Relaxed structures from a DFT study of these cases:
- a C vacancy with added H near the interface of nitrided SiO2 on the polar faces of 4H-SiC
- a C vacancy near the interface of nitrided SiO2 on the polar faces of 4H-SiC

They can include metastable forms and reference structures, such as a clean host or a free molecule. Learned potentials proposed many of the starting structures, and made any amorphous part.

A periodic cell (C82H4N13O62Si122, charge +1), relaxed in r2SCAN:
283
Lattice="11.0972 0 0 -0.4268 11.089 0 -0.4669 -0.38 26.8402" pbc="T T T"
C 7.985 0.686 0.548
C 2.025 2.041 0.716
C 3.284 7.271 0.691
C 0.206 7.93 0.684
C 10.128 2.923 0.799
C 6.34 6.496 0.753
N 5.005 1.358 0.928
C 1.213 5.038 0.865
N 8.372 8.768 0.89
N 5.404 9.549 0.869
N 2.448 10.232 0.945
N 10.542 10.954 0.902
N 7.093 3.587 0.976
N 4.193 4.263 0.974
N 9.246 5.804 1.008
Si 9.728 1.119 1.308
Si 5.026 7.834 1.273
Si 1.991 8.532 1.328
Si 10.044 9.271 1.293
Si 7.102 9.991 1.251
Si 1.576 0.307 1.358
Si 6.68 1.883 1.352
Si 3.756 2.568 1.36
Si 0.762 3.312 1.426
Si 8.774 4.115 1.43
Si 5.841 4.757 1.433
Si 2.944 5.494 1.419
Si 8.046 7.057 1.401
Si 4.138 10.739 1.359
Si -0.162 6.229 1.459
C 9.684 1.115 3.22
C 6.708 1.836 3.249
C 4.993 7.753 3.195
C 1.99 8.476 3.229
C 10.123 9.221 3.212
C 7.127 10.011 3.188
C 1.577 0.358 3.254
C 3.712 2.569 3.263
C 0.744 3.311 3.297
C 8.828 4.067 3.302
C 5.855 4.808 3.304
C 2.882 5.54 3.29
C -0.124 6.265 3.314
C 7.979 7.038 3.28
C 4.14 10.713 3.252
Si 8.835 10.469 3.845
Si 6.274 0.12 3.877
Si 3.285 0.848 3.891
Si 0.301 1.581 3.889
Si 8.406 2.332 3.891
Si 5.425 3.069 3.898
Si 2.452 3.806 3.908
Si 10.544 4.538 3.918
Si 7.555 5.309 3.919
Si 4.582 6.043 3.897
Si 1.588 6.76 3.892
Si 9.688 7.519 3.9
Si 6.698 8.279 3.854
Si 3.71 8.984 3.854
Si 0.72 9.719 3.869
C 6.27 0.117 5.789
C 3.29 0.85 5.795
C 0.305 1.579 5.795
C 8.412 2.329 5.793
C 5.43 3.073 5.795
C 2.446 3.807 5.796
C 10.545 4.543 5.801
C 7.556 5.307 5.805
C 4.579 6.043 5.791
C 1.583 6.755 5.78
C 9.688 7.52 5.793
C 6.695 8.266 5.769
C 3.709 8.98 5.767
C 0.727 9.714 5.775
C 8.833 10.463 5.76
Si 1.591 0.339 6.41
Si 9.691 1.089 6.4
Si 6.704 1.84 6.415
Si 3.725 2.578 6.411
Si 0.735 3.312 6.406
Si 8.83 4.064 6.404
Si 5.851 4.806 6.415
Si 2.874 5.535 6.399
Si -0.132 6.278 6.394
Si 7.978 7.034 6.411
Si 4.996 7.765 6.404
Si 2.004 8.474 6.384
Si 10.115 9.243 6.405
Si 7.126 9.981 6.403
Si 4.133 10.702 6.406
C 1.607 0.325 8.327
C 9.697 1.088 8.293
C 6.701 1.844 8.315
C 3.729 2.581 8.302
C 0.736 3.314 8.295
C 8.822 4.073 8.283
C 5.846 4.809 8.312
C 2.877 5.527 8.283
C -0.143 6.281 8.276
C 7.981 7.037 8.311
C 4.995 7.763 8.304
C 1.995 8.434 8.269
C 10.119 9.255 8.31
C 7.125 9.983 8.309
C 4.133 10.696 8.327
Si 7.989 0.619 8.937
Si 4.989 1.346 8.933
Si 2.032 2.061 8.904
Si 10.091 2.829 8.871
Si 7.126 3.582 8.934
Si 4.146 4.309 8.944
Si 1.161 5.08 8.881
Si 9.26 5.793 8.926
Si 6.274 6.537 8.938
Si 3.296 7.236 8.92
Si 0.276 7.994 8.916
Si 8.412 8.766 8.938
Si 5.419 9.481 8.941
Si 2.433 10.105 8.947
Si -0.098 -0.115 8.953
C 10.079 2.853 10.728
C 7.994 0.642 10.844
C 4.974 1.381 10.839
C 2.029 2.141 10.771
C 7.13 3.607 10.836
C 1.158 5.135 10.75
C 9.266 5.814 10.834
C 6.278 6.559 10.839
C 3.298 7.247 10.829
C 0.267 8.032 10.826
C 8.414 8.8 10.839
C -0.048 -0.08 10.877
C 4.15 4.339 10.86
C 5.378 9.499 10.855
Si 0.707 3.39 11.174
Si 8.855 4.083 11.449
Si 7.989 7.063 11.443
Si 2.002 8.474 11.358
Si 9.711 1.173 11.464
Si 6.709 1.893 11.459
Si 3.698 2.638 11.488
Si 5.863 4.84 11.487
Si 2.841 5.544 11.487
Si -0.13 6.297 11.483
Si 4.982 7.749 11.496
Si 10.128 9.299 11.49
Si 7.121 10.017 11.475
Si 4.219 10.799 11.536
H 2.887 -0.064 11.573
Si 1.508 0.625 11.691
C 0.712 3.366 12.904
C 6.673 1.911 13.326
C 7.99 7.087 13.307
C 1.97 8.579 13.282
C 9.711 1.208 13.36
C 3.674 2.648 13.398
C 8.889 4.085 13.372
C 5.895 4.859 13.402
C 2.816 5.542 13.421
C -0.138 6.3 13.432
C 4.958 7.746 13.412
C 10.105 9.346 13.391
C 7.101 10.035 13.359
C 4.126 10.751 13.386
C 1.543 0.502 13.613
Si 2.194 3.786 13.913
Si -0.391 4.443 13.92
Si 7.65 5.365 13.94
Si 3.675 9.008 13.913
Si 6.264 0.193 13.982
Si 0.314 1.915 13.985
Si 8.393 2.396 13.951
Si 5.416 3.162 14.015
Si 9.664 7.62 13.967
Si 6.688 8.285 13.983
Si 8.797 10.584 13.964
Si 3.319 0.941 14.066
Si 4.541 5.989 14.067
Si 1.558 6.781 14.057
Si 0.704 9.787 14.077
C 0.713 3.389 15.232
H 6.688 8.274 15.463
O 3.465 8.962 15.528
O 8.385 2.22 15.588
O 7.938 5.493 15.551
O 8.555 10.766 15.597
N 6.306 0.437 15.717
O 3.648 1.001 15.676
O 4.532 5.699 15.703
N 9.491 7.818 15.674
N 5.381 3.134 15.77
N 1.626 6.834 15.836
N 0.737 9.45 15.81
Si 7.93 0.781 16.226
Si 5.072 1.501 16.332
H 0.699 3.378 16.321
Si 2.129 8.463 16.302
Si 8.974 6.363 16.445
O 10.348 5.487 16.689
Si -0.625 8.813 16.704
Si 5.008 4.527 16.754
Si 0.609 6.287 17.169
O 6.127 5.207 17.714
O 0.041 7.72 17.713
O 7.922 0.891 17.799
O 3.917 3.956 17.849
O 8.22 6.816 17.767
O 2.609 8.441 17.818
O 9.771 9.732 17.829
O 4.928 1.554 17.943
Si 6.875 6.377 18.542
O 1.16 5.678 18.587
O 5.95 7.696 18.702
O 0.28 0.685 18.847
Si 4.004 2.62 18.785
O 2.526 2.008 18.984
Si 10.017 10.496 19.233
Si 7.622 0.398 19.306
O 6.026 10.358 19.336
Si 2.47 8.871 19.361
O 2.069 10.437 19.355
Si 1.727 0.758 19.584
O 9.004 -0.238 19.804
Si 5.533 8.855 19.759
O 7.442 5.817 19.937
Si 0.687 6.383 20.022
O 3.943 8.797 20.006
O 10.147 6.22 20.107
O 1.432 7.846 20.079
O 7.415 1.748 20.161
O 4.638 2.842 20.241
O -0.367 9.818 20.558
Si 8.812 5.529 20.756
O 8.933 3.902 20.876
O 1.433 0.864 21.186
O 6.23 8.455 21.152
Si 7.929 2.719 21.365
O 1.201 5.658 21.381
Si 5.139 2.623 21.762
Si 0.218 10.671 21.837
O 6.559 3.389 21.935
O 5.442 1.073 22.155
O 8.576 6.155 22.217
O 7.591 10.435 22.166
O 8.669 1.841 22.512
Si 6.608 9.21 22.515
O 10.53 0.036 22.779
O 3.991 3.112 22.77
O 1.268 9.894 22.796
Si 8.976 0.327 23.009
Si 1.299 5.777 22.989
O 5.306 9.807 23.257
O 2.355 6.915 23.441
Si 5.277 0.237 23.534
O 1.833 4.366 23.538
Si 7.729 6.614 23.493
O 7.343 8.169 23.463
O 6.393 5.711 23.66
O -0.095 6.119 23.724
O 3.716 0.225 23.868
Si 3.182 3.659 24.045
Si 2.039 10.349 24.156
O 8.625 0.007 24.576
O 4.592 7.315 24.715
O 6.136 0.864 24.78
O 4.195 4.681 24.787
Si 5.298 5.857 24.829
O 8.636 6.521 24.808
Si 2.992 7.516 24.79
O 2.575 9.052 24.933
O 1.505 0.12 25.124
O 2.642 2.534 25.077
Si 10.128 6.039 25.085
O -0.059 2.143 25.209
O 8.263 2.362 25.354
Si 7.598 0.858 25.512
O 9.986 4.457 25.46
Si 1.42 1.641 25.677
Si 9.732 2.9 25.817
O 2.516 6.691 26.116
O -0.289 7.13 26.116
O 6.139 5.842 26.206
H 0.788 4.66 26.614

A periodic cell (C82H4N13O62Si122, charge +2, net moment 1 μB), relaxed in r2SCAN:
283
Lattice="11.0972 0 0 -0.4268 11.089 0 -0.4669 -0.38 26.8402" pbc="T T T"
C 7.984 0.697 0.544
C 2.023 2.053 0.712
C 6.341 6.507 0.749
C 3.283 7.282 0.687
C 0.205 7.942 0.68
C 10.127 2.934 0.794
N 5.004 1.371 0.924
C 1.213 5.051 0.862
N 8.372 8.78 0.887
N 5.404 9.561 0.865
N 2.448 10.244 0.942
N 10.54 10.965 0.898
N 7.093 3.6 0.974
N 4.192 4.276 0.972
N 9.246 5.816 1.009
Si 7.102 10.003 1.24
Si 1.574 0.319 1.346
Si 9.726 1.131 1.298
Si 6.68 1.895 1.342
Si 3.755 2.581 1.349
Si 5.027 7.845 1.262
Si 1.991 8.544 1.318
Si 10.043 9.282 1.282
Si 4.138 10.752 1.347
Si 0.761 3.324 1.416
Si 8.775 4.127 1.422
Si 5.84 4.77 1.426
Si 2.944 5.507 1.413
Si 8.047 7.069 1.394
Si -0.162 6.242 1.454
C 1.575 0.371 3.248
C 9.682 1.126 3.214
C 6.708 1.85 3.243
C 4.993 7.764 3.191
C 1.99 8.488 3.225
C 10.122 9.232 3.208
C 7.128 10.021 3.183
C 4.141 10.726 3.245
C 3.712 2.584 3.257
C 0.743 3.326 3.292
C 8.828 4.079 3.299
C 5.854 4.82 3.302
C 2.882 5.553 3.289
C -0.124 6.278 3.313
C 7.978 7.05 3.278
Si 6.698 8.29 3.846
Si 3.711 8.996 3.839
Si 8.835 10.48 3.835
Si 6.277 0.133 3.861
Si 3.285 0.863 3.872
Si 0.297 1.597 3.872
Si 8.406 2.345 3.881
Si 5.425 3.082 3.889
Si 2.452 3.819 3.9
Si 10.544 4.551 3.911
Si 7.555 5.321 3.912
Si 4.582 6.055 3.891
Si 1.587 6.772 3.884
Si 9.688 7.531 3.893
Si 0.717 9.731 3.854
C 6.279 0.132 5.778
C 3.289 0.867 5.782
C 0.298 1.599 5.78
C 8.412 2.342 5.788
C 5.43 3.086 5.791
C 2.446 3.822 5.795
C 10.546 4.557 5.801
C 7.556 5.317 5.803
C 4.578 6.056 5.791
C 1.582 6.769 5.783
C 9.687 7.53 5.792
C 6.694 8.276 5.769
C 3.71 8.993 5.762
C 0.724 9.727 5.767
C 8.834 10.473 5.757
Si 1.58 0.364 6.364
Si 9.688 1.101 6.388
Si 6.707 1.855 6.405
Si 3.727 2.595 6.399
Si 0.734 3.328 6.398
Si 8.831 4.076 6.397
Si 5.852 4.818 6.409
Si 2.875 5.55 6.396
Si -0.134 6.291 6.392
Si 7.977 7.043 6.406
Si 4.996 7.775 6.398
Si 2.003 8.489 6.361
Si 10.112 9.252 6.396
Si 7.128 9.99 6.394
Si 4.144 10.722 6.365
C 1.589 0.358 8.289
C 9.696 1.096 8.286
C 6.705 1.857 8.311
C 3.731 2.596 8.297
C 0.736 3.326 8.295
C 8.825 4.082 8.283
C 5.847 4.819 8.312
C 2.875 5.548 8.289
C -0.138 6.296 8.282
C 7.979 7.044 8.313
C 4.99 7.774 8.309
C 1.995 8.463 8.281
C 10.118 9.259 8.311
C 7.123 9.992 8.307
C 4.149 10.723 8.302
Si 2.436 10.181 8.748
Si -0.109 -0.111 8.938
Si 7.989 0.626 8.931
Si 4.997 1.37 8.924
Si 2.037 2.08 8.891
Si 10.091 2.835 8.867
Si 7.129 3.592 8.931
Si 4.147 4.324 8.94
Si 1.16 5.087 8.882
Si 9.261 5.8 8.925
Si 6.273 6.544 8.938
Si 3.293 7.256 8.924
Si 0.276 8.006 8.919
Si 8.407 8.77 8.935
Si 5.42 9.488 8.932
C 10.082 2.844 10.726
C 7.994 0.639 10.841
C 4.982 1.385 10.836
C 2.046 2.101 10.766
C 7.133 3.608 10.836
C 1.159 5.118 10.756
C 9.262 5.809 10.837
C 6.27 6.56 10.843
C 3.288 7.26 10.845
C 0.26 8.024 10.841
C 8.408 8.794 10.84
C -0.057 -0.094 10.864
C 4.15 4.337 10.861
C 5.368 9.499 10.851
Si 0.713 3.362 11.172
Si 7.984 7.058 11.449
H 2.429 10.771 11.376
Si 9.711 1.165 11.461
Si 6.72 1.896 11.462
Si 3.703 2.631 11.492
Si 8.857 4.074 11.452
Si 5.866 4.837 11.493
Si 2.838 5.518 11.504
Si -0.142 6.261 11.502
Si 4.986 7.751 11.512
Si 1.933 8.292 11.519
Si 10.113 9.294 11.5
Si 7.125 10.017 11.478
Si 4.275 10.816 11.557
Si 1.512 0.569 11.656
C 0.722 3.344 12.902
C 6.678 1.9 13.327
C 7.991 7.074 13.312
C 1.964 8.531 13.344
C 9.719 1.189 13.357
C 3.682 2.633 13.396
C 8.893 4.068 13.373
C 5.899 4.848 13.405
C 2.818 5.521 13.436
C -0.136 6.274 13.449
C 4.961 7.735 13.422
C 10.105 9.329 13.398
C 7.1 10.024 13.36
C 4.126 10.737 13.387
C 1.57 0.46 13.575
Si 2.201 3.759 13.92
Si -0.389 4.41 13.928
Si 7.655 5.35 13.947
Si 3.685 8.991 13.939
Si 6.271 0.186 13.993
Si 0.326 1.884 13.967
Si 8.399 2.379 13.956
Si 5.423 3.151 14.024
Si 9.663 7.601 13.982
Si 6.695 8.274 13.994
Si 8.796 10.571 13.973
Si 3.328 0.928 14.065
Si 4.548 5.973 14.08
Si 1.554 6.73 14.112
Si 0.695 9.764 14.1
C 0.724 3.346 15.231
H 6.692 8.268 15.473
O 3.461 8.962 15.546
O 8.391 2.205 15.589
O 7.946 5.475 15.554
O 8.551 10.754 15.6
N 6.304 0.43 15.721
O 3.647 0.99 15.672
O 4.537 5.691 15.71
N 9.491 7.801 15.683
N 5.381 3.125 15.774
N 0.731 9.437 15.824
N 1.632 6.815 15.868
Si 7.93 0.771 16.239
Si 5.068 1.493 16.342
H 0.71 3.325 16.32
Si 2.127 8.454 16.328
Si 8.978 6.343 16.458
O 10.357 5.469 16.692
Si -0.635 8.799 16.723
Si 5.011 4.519 16.768
Si 0.607 6.269 17.201
O 6.131 5.201 17.719
O 0.037 7.707 17.725
O 7.917 0.885 17.807
O 3.913 3.947 17.848
O 8.223 6.8 17.773
O 2.607 8.434 17.837
O 9.757 9.719 17.838
O 4.921 1.546 17.947
O 1.161 5.666 18.61
Si 6.875 6.371 18.556
O 5.954 7.694 18.703
O 0.286 0.666 18.838
Si 3.998 2.614 18.794
O 2.522 2.001 18.984
Si 10.015 10.49 19.242
Si 7.62 0.397 19.321
O 6.026 10.354 19.343
Si 2.473 8.866 19.385
O 2.076 10.432 19.369
Si 1.726 0.75 19.59
O 9.006 -0.234 19.811
Si 5.538 8.85 19.768
O 7.442 5.815 19.948
Si 0.687 6.377 20.045
O 3.948 8.787 20.017
O 10.147 6.219 20.116
O 1.432 7.839 20.094
O 7.413 1.751 20.165
O 4.636 2.845 20.243
O -0.368 9.811 20.563
Si 8.812 5.529 20.77
O 8.934 3.903 20.886
O 1.422 0.863 21.188
O 6.239 8.449 21.157
Si 7.928 2.721 21.373
O 1.203 5.647 21.396
Si 5.136 2.629 21.767
Si 0.214 10.668 21.842
O 6.557 3.393 21.939
O 5.435 1.078 22.156
O 8.579 6.162 22.226
O 7.584 10.44 22.168
O 8.668 1.842 22.517
Si 6.605 9.212 22.52
O 10.526 0.03 22.783
O 3.986 3.124 22.769
O 1.268 9.893 22.799
Si 8.974 0.328 23.01
Si 1.301 5.779 23.002
O 5.298 9.808 23.253
O 2.36 6.919 23.442
Si 5.272 0.239 23.532
Si 7.728 6.623 23.499
O 7.34 8.178 23.474
O 1.829 4.372 23.564
O 6.393 5.718 23.661
O -0.095 6.132 23.728
O 3.712 0.229 23.872
Si 3.185 3.664 24.052
Si 2.037 10.351 24.159
O 8.625 0.01 24.578
O 4.593 7.32 24.727
O 6.133 0.866 24.778
O 4.199 4.683 24.796
Si 5.3 5.861 24.83
O 8.633 6.53 24.817
Si 2.994 7.522 24.791
O 2.574 9.056 24.941
O 1.501 0.123 25.128
O 2.649 2.533 25.082
Si 10.126 6.048 25.084
O -0.059 2.152 25.205
O 8.26 2.37 25.352
Si 7.595 0.866 25.503
O 9.986 4.467 25.462
Si 1.42 1.647 25.669
Si 9.73 2.909 25.808
O 2.512 6.695 26.117
O -0.288 7.139 26.117
O 6.145 5.846 26.207
H 0.788 4.675 26.611

A periodic cell (C82H4N13O62Si122, charge +3), relaxed in r2SCAN:
283
Lattice="11.0972 0 0 -0.4268 11.089 0 -0.4669 -0.38 26.8402" pbc="T T T"
C 7.981 0.702 0.536
C 2.021 2.059 0.707
C 6.341 6.511 0.742
C 3.282 7.286 0.679
C 0.205 7.948 0.671
C 10.126 2.94 0.786
N 5.001 1.377 0.917
C 1.214 5.057 0.856
N 8.369 8.787 0.879
N 5.402 9.567 0.857
N 2.446 10.25 0.938
N 10.538 10.971 0.891
N 7.091 3.607 0.97
N 4.19 4.284 0.971
N 9.247 5.824 1.005
Si 5.026 7.85 1.248
Si 7.099 10.01 1.223
Si 1.573 0.326 1.329
Si 9.722 1.138 1.279
Si 6.677 1.901 1.327
Si 3.751 2.589 1.335
Si 1.991 8.549 1.304
Si 10.042 9.287 1.263
Si 4.137 10.758 1.331
Si 0.76 3.331 1.402
Si 8.775 4.134 1.407
Si 5.839 4.777 1.418
Si 2.943 5.514 1.407
Si -0.16 6.247 1.442
Si 8.045 7.075 1.381
C 1.574 0.377 3.239
C 9.678 1.134 3.203
C 6.703 1.857 3.235
C 3.71 2.594 3.249
C 4.992 7.77 3.186
C 1.991 8.494 3.218
C 10.12 9.235 3.197
C 7.123 10.026 3.174
C 4.141 10.731 3.237
C 0.743 3.335 3.284
C 8.828 4.089 3.291
C 5.852 4.827 3.298
C 2.88 5.562 3.289
C -0.122 6.283 3.308
C 7.975 7.055 3.27
Si 6.275 0.14 3.849
Si 3.289 0.873 3.85
Si 0.294 1.608 3.844
Si 6.695 8.295 3.835
Si 3.711 9.002 3.828
Si 0.718 9.734 3.827
Si 8.83 10.485 3.808
Si 8.398 2.357 3.858
Si 5.422 3.09 3.879
Si 2.451 3.828 3.892
Si 10.543 4.559 3.902
Si 7.552 5.327 3.902
Si 4.581 6.062 3.885
Si 1.588 6.782 3.88
Si 9.684 7.529 3.872
C 8.828 10.478 5.737
C 6.277 0.139 5.776
C 3.297 0.878 5.767
C 0.292 1.612 5.761
C 8.397 2.36 5.769
C 5.427 3.094 5.787
C 2.445 3.833 5.794
C 10.546 4.565 5.8
C 7.553 5.323 5.799
C 4.577 6.063 5.79
C 1.583 6.784 5.794
C 9.681 7.519 5.776
C 6.691 8.281 5.764
C 3.71 9.002 5.762
C 0.722 9.732 5.75
Si 1.589 0.379 6.29
Si 9.665 1.124 6.319
Si 10.102 9.233 6.33
Si 6.698 1.864 6.4
Si 3.727 2.608 6.394
Si 0.737 3.34 6.391
Si 8.829 4.089 6.391
Si 5.849 4.824 6.407
Si 2.878 5.561 6.4
Si -0.132 6.296 6.393
Si 7.97 7.045 6.401
Si 4.995 7.778 6.398
Si 2.006 8.505 6.359
Si 7.121 9.992 6.385
Si 4.145 10.729 6.353
C 1.58 0.372 8.244
C 9.661 1.126 8.243
C 6.703 1.863 8.309
C 3.727 2.602 8.295
C 0.738 3.332 8.296
C 8.827 4.088 8.28
C 5.846 4.821 8.312
C 2.876 5.563 8.297
C -0.134 6.308 8.288
C 7.979 7.044 8.312
C 4.99 7.778 8.31
C 2 8.5 8.322
C 10.101 9.233 8.273
C 7.119 9.995 8.303
C 4.145 10.736 8.312
Si 10.925 -0.117 8.541
Si 2.439 10.225 8.719
Si 7.967 0.625 8.934
Si 4.999 1.385 8.936
Si 2.037 2.093 8.892
Si 10.097 2.855 8.864
Si 7.13 3.597 8.936
Si 4.146 4.332 8.948
Si 1.165 5.096 8.892
Si 9.264 5.805 8.932
Si 6.272 6.543 8.945
Si 3.3 7.27 8.948
Si 0.285 8.011 8.938
Si 8.389 8.764 8.94
Si 5.42 9.485 8.942
H 0.496 -0.081 10.101
C 10.095 2.832 10.719
C 8.008 0.633 10.838
C 4.99 1.37 10.841
C 2.066 2.037 10.775
C 7.14 3.599 10.838
C 1.171 5.099 10.763
C 9.276 5.804 10.842
C 6.276 6.552 10.848
C 8.42 8.785 10.843
C 4.15 4.337 10.867
C 3.283 7.292 10.865
C 0.283 8.031 10.857
C 5.391 9.489 10.854
C -0.036 -0.108 11.071
Si 0.73 3.333 11.179
Si 9.703 1.18 11.484
Si 6.722 1.883 11.468
Si 3.722 2.618 11.501
Si 8.865 4.068 11.459
Si 5.872 4.827 11.501
Si 2.842 5.529 11.519
Si -0.124 6.251 11.517
Si 7.99 7.045 11.46
Si 4.997 7.748 11.525
Si 7.13 10.008 11.485
Si 4.227 10.77 11.537
Si 1.954 8.372 11.567
Si 10.111 9.237 11.551
Si 1.612 0.498 11.738
C 0.741 3.318 12.905
C 6.692 1.886 13.329
C 8.002 7.059 13.32
C 9.733 1.171 13.368
C 3.698 2.614 13.405
C 8.907 4.05 13.375
C 5.91 4.835 13.408
C 2.829 5.506 13.445
C 4.972 7.724 13.434
C 1.971 8.501 13.395
C 10.116 9.303 13.433
C 7.114 10.01 13.363
C 4.133 10.716 13.389
C -0.122 6.254 13.46
C 1.621 0.422 13.621
Si 2.22 3.741 13.925
Si -0.374 4.388 13.933
Si 6.281 0.172 13.994
Si 0.347 1.861 13.971
Si 8.409 2.364 13.969
Si 5.439 3.138 14.035
Si 7.666 5.333 13.956
Si 9.671 7.573 14.012
Si 6.706 8.261 14.006
Si 3.696 8.976 13.97
Si 8.805 10.55 13.99
Si 3.366 0.91 14.098
Si 4.561 5.959 14.09
Si 1.567 6.71 14.137
Si 0.713 9.728 14.149
C 0.743 3.32 15.233
H 6.708 8.263 15.484
O 8.408 2.19 15.597
O 7.96 5.449 15.56
O 3.476 8.944 15.577
O 8.567 10.74 15.611
N 6.323 0.417 15.72
O 3.677 0.98 15.698
O 4.549 5.676 15.714
N 9.5 7.771 15.706
N 5.405 3.115 15.78
N 1.643 6.786 15.888
N 0.741 9.409 15.863
Si 7.945 0.756 16.252
H 0.727 3.295 16.321
Si 5.1 1.485 16.361
Si 2.143 8.422 16.359
Si 8.989 6.309 16.479
O 10.371 5.436 16.698
Si 5.021 4.507 16.779
Si -0.63 8.768 16.756
Si 0.617 6.237 17.223
O 6.135 5.189 17.731
O 0.042 7.671 17.748
O 7.922 0.874 17.817
O 3.913 3.927 17.841
O 8.233 6.769 17.788
O 2.625 8.384 17.864
O 9.751 9.688 17.858
O 4.956 1.545 17.963
O 1.171 5.634 18.629
Si 6.88 6.358 18.573
O 5.964 7.685 18.708
O 0.299 0.639 18.834
Si 4.007 2.603 18.8
O 2.539 1.968 18.975
Si 7.625 0.39 19.335
Si 10.02 10.473 19.255
Si 2.486 8.838 19.407
O 6.035 10.344 19.352
O 2.083 10.401 19.365
Si 1.739 0.723 19.587
O 9.015 -0.233 19.823
Si 5.55 8.838 19.778
O 7.443 5.804 19.966
O 3.962 8.771 20.039
O 10.154 6.205 20.127
Si 0.694 6.353 20.061
O 1.441 7.814 20.114
O 7.415 1.746 20.174
O 4.635 2.853 20.248
O -0.363 9.793 20.573
Si 8.817 5.521 20.783
O 8.937 3.897 20.901
O 1.438 0.841 21.184
O 6.259 8.436 21.163
Si 7.929 2.717 21.382
O 1.211 5.618 21.407
Si 5.135 2.63 21.771
Si 0.221 10.655 21.846
O 6.558 3.386 21.95
O 5.423 1.076 22.152
O 8.587 6.167 22.235
O 7.589 10.437 22.175
O 8.67 1.838 22.527
Si 6.61 9.208 22.524
O 10.536 0.03 22.784
O 3.984 3.128 22.772
O 1.27 9.88 22.809
Si 8.983 0.324 23.011
Si 1.307 5.772 23.009
O 5.297 9.804 23.247
O 2.369 6.913 23.44
Si 5.268 0.233 23.525
Si 7.73 6.626 23.503
O 7.341 8.181 23.49
O 1.827 4.371 23.594
O 6.395 5.719 23.66
O -0.091 6.139 23.726
O 3.712 0.221 23.883
Si 3.189 3.663 24.058
Si 2.037 10.343 24.165
O 8.637 0.012 24.583
O 4.596 7.318 24.744
O 6.134 0.864 24.771
O 4.206 4.678 24.806
Si 5.303 5.859 24.828
O 8.632 6.529 24.825
Si 2.996 7.518 24.789
O 2.57 9.049 24.954
O 1.501 0.117 25.135
O 2.66 2.527 25.089
Si 10.127 6.052 25.076
O -0.057 2.153 25.199
O 8.257 2.377 25.349
Si 7.596 0.87 25.488
O 9.992 4.472 25.463
Si 1.421 1.646 25.659
Si 9.731 2.913 25.794
O 2.509 6.687 26.115
O -0.284 7.141 26.113
O 6.153 5.842 26.206
H 0.792 4.683 26.605
